TiO2 (C2221) by rigid-ion Morse (force field) -> lowest optical phonon at the zone centre (negative if imaginary) 20.61 cm⁻¹
CaLi5 (P6/mmm) by DFT-PBE -> lowest optical phonon at the zone centre (negative if imaginary) -53.12 cm⁻¹